Calculated properties

NaMnC(001) surface in P4/nmm by r2SCAN -> surface energy σ 0.27 J m⁻²